{"formula": "Nb8Ta4Hf2Sc", "sg": "I4/m, #87", "case": "spin-orbit: if heavy", "xc": "Eliashberg theory (on r2SCAN's linear response, with PBEsol's spin-orbit correction)", "coherence length without defects [nm]": 9, "spread of the superconducting gap over the Fermi surface in r2SCAN, with any correction for spin-orbit coupling [%]": 23, "product of λ and the phonons' mean square energy in r2SCAN, with any correction for spin-orbit coupling [meV²]": 296}
{"formula": "TiCu3Te4", "sg": "P-43m, #215", "case": "spin-orbit: if heavy", "xc": "Eliashberg theory (on r2SCAN's linear response, with PBEsol's spin-orbit correction)", "coherence length without defects [nm]": 132, "product of λ and the phonons' mean square energy in r2SCAN, with any correction for spin-orbit coupling [meV²]": 159}